{"compound": "Y5Ru4Ni (110)", "space_group": "P4/mmm", "system": "slab thickness = 9.5 Å", "method": "HSE06", "vacuum work function [eV]": 3.41}
{"compound": "Hf4MoGe3 (101)", "space_group": "I4/mcm", "system": "slab thickness = 9.3 Å", "method": "r2SCAN", "vacuum work function [eV]": 3.84}
{"compound": "HfZrS2Se2", "system": "sulfur-site arsenic (next to 2 Hf and 1 Zr) in a sheet, substitution level 1/12", "method": "HSE06", "remark": "doubtful", "vacuum work function [eV]": 6.13}
{"compound": "CrIr2Pd (11-20)", "space_group": "R-3m", "system": "slab thickness = 8.0 Å", "method": "MS-B86bl", "vacuum work function [eV]": 4.55}
{"compound": "Y4Ag3Zn", "space_group": "P4/mmm", "system": "(110) surface, 12.6 Å film", "method": "HISS", "vacuum work function [eV]": 3.41}
{"compound": "La3PdZn", "system": "(110) film, about 10 Å thick (on the ordered crystal's own axes)", "method": "r2SCAN", "vacuum work function [eV]": 2.81}
{"compound": "SrPdAuAs2", "system": "thin (100)-oriented layer, ~9 Å thick, indexed on the ordered crystal's axes, outermost Au replaced by Ag", "method": "HSE06", "vacuum work function [eV]": 4.07}
{"compound": "Mg3TiRh4 (10-10)", "space_group": "R-3m", "system": "slab thickness = 5.0 Å", "method": "HSE06", "vacuum work function [eV]": 3.77}
{"compound": "AuIn6Bi2", "space_group": "P2/m", "system": "(100) surface, 13.4 Å film", "method": "r2SCAN", "vacuum work function [eV]": 4.18}
{"compound": "CaPtP (11-20)", "space_group": "P-6m2", "system": "slab thickness = 16.1 Å", "method": "r2SCAN", "vacuum work function [eV]": 3.89}
{"compound": "BaMgPt2Al", "space_group": "I-4m2", "system": "(100) surface, 4.3 Å film", "method": "LDA", "vacuum work function [eV]": 2.23}
{"compound": "FeCoPt2 (100)", "space_group": "I4/mmm", "system": "slab thickness = 3.8 Å", "method": "PBEsol", "vacuum work function [eV]": 5.13}
{"compound": "TiSnSe2Te2", "space_group": "P2/m", "system": "atomically thin sheet, 2 layers thick", "method": "HSE03+SOC", "remark": "doubtful", "vacuum work function [eV]": 5.40}
{"compound": "dititanium carbide (100)", "space_group": "Pnma", "system": "slab thickness = 19.8 Å", "method": "BEEF-vdW", "vacuum work function [eV]": 2.93}
{"compound": "Sr3Pd2Sn3 (010)", "space_group": "C2/m", "system": "slab thickness = 9.3 Å", "method": "PBEsol", "vacuum work function [eV]": 2.89}
{"compound": "AgCu3 (001)", "space_group": "Imma", "system": "slab thickness = 14.7 Å", "method": "PBEsol", "vacuum work function [eV]": 4.63}